First-principles data

BaPbZr₂O₆ (space group Cmcm) was studied in PBE, where its electron band mass equals 0.66 m₀. Ta3WC4 (space group C2/c) was studied in TPSS (remark: doubtful: it includes the strain energy of another functional's geometry), where its formation energy equals -0.46 eV atom⁻¹. LaPt₅ (space group P6/mmm) was studied in r²SCAN, where its density of states within about 0.2 eV of the Fermi energy equals 0.674 states/eV per atom. CrW3C2N2 (space group Fmm2) (+2.4% biaxial strain in the (001) plane) was studied in PBEsol (remark: doubtful), where its strain energy per atom equals 30.38 meV per atom. Sc₂GaAlO₆ (space group R3) (at 2.5 GPa) was studied in PBEsol, where its relative volume change equals -1.311 %. MoReTe₄ (space group P-6m2) was studied in r2SCAN+rVV10, where its net magnetization equals 0.16 μ_B/atom. TaWS4 (space group P-6m2) (+1% biaxial strain in the (0001) plane) was studied in LDA, where its density of states within about 0.2 eV of the Fermi energy equals 0.394 states/eV per atom. HfZrTi4N6 (space group P3m1) was studied in PBEsol, where its density of states within about 0.4 eV of the Fermi energy equals 0.387 states/eV per atom. Ge3Si (space group P63mc) (-2.4% biaxial strain in the (0001) plane) was studied in revTPSS, where its V/N equals 21.4 A^3/atom. Within SevenNet-l3i5 (machine-learned potential), Nb₃Ta₃PtAl (space group R3) is found to have a lowest zone-centre optic mode frequency (negative when imaginary) of 73.20 1/cm. Within LAK, Ca₂P (space group R-3m) (-1.5% biaxial strain parallel to (0001)) is found to have a calculated band gap Eg of 0.00 eV. YHfRu2 (space group P4/mmm) (-3.6% biaxial strain in the (001) plane, other dimensions held) was studied in rVV10, where its density of states within about 0.2 eV of the Fermi energy equals 0.374 states/eV per atom and its Fermi-surface average of vF equals 7.382 10⁵ m/s. lead bromide (space group P6₃mc) was studied in rev-vdW-DF2, where its mass per unit volume equals 5.739 g/cm³, its average distance from each atom to its closest neighbor equals 3.058 Å, its lattice constant a equals 4.421 Å, its c-axis lattice parameter equals 12.54 Å and its average of the 3 shortest interatomic distances from the Br site equals 3.058 Å. In experiments on PbBr2 (Pnma), the density is 6.66 g/cm³ (298 K). rock-salt neodymium monosulfide (-2% biaxial strain parallel to (001)) was studied in PBEsol, where its net magnetization equals 1.81 μ_B/atom. Co2SiO4 (space group Fd-3m) (+1% biaxial strain in the (001) plane, other dimensions held) was studied in PET-OMat-S (machine-learned potential), where its strain energy per atom equals 2.525 meV per atom and its mean in-plane stress σ∥ (positive = tensile) equals 3.963 GPa. Within r²SCAN, Sr2NiMoO6 (space group I4/m) is found to have a net magnetization of 0.00 μ_B/atom. SrFCl (space group P4/nmm) (with the lattice vectors of BaFCl) was studied in GLLB-SC, where its electron band mass equals 0.46 m₀. Within PBE+U, SrGdCuSe3 (space group Pnma) is found to have a V/N of 25.4 A^3/atom. Pd₃Ag₃Sn₂ (space group Pmm2) was studied in r²SCAN, where its density of states within about 0.2 eV of the Fermi energy equals 0.375 states/eV per atom. Within PBE+D3(BJ), NaBBr₄ (space group Cmcm) is found to have a formation energy of -1.03 eV atom⁻¹. neodymium oxybromide (space group Cmme) (under uniaxial strain of +0.75% in the [100] direction) was studied in MACE-MPA-0 (machine-learned potential), where its strain energy per atom equals 0.378 meV per atom and its uniaxial stress (tension positive) equals 0.782 GPa. TaNbVN₃ (space group P-6m2) (P-6m2-type order, 0% pairs of dissimilar atoms) was studied in LDA, where its V/N equals 9.8 A^3/atom. Within GW (G0W0 from PBE), zinc-blende SiGe (space group F-43m) (-1.2% biaxial strain in the (110) plane) is found to have a calculated minimum direct energy gap of 2.251 eV. Ge6TeSe5 (space group Cm) (+2.4% uniaxial strain along [001]) was studied in PBEsol, where its strain energy per atom equals -0.106 meV per atom and its uniaxial stress (tension positive) equals -0.021 GPa.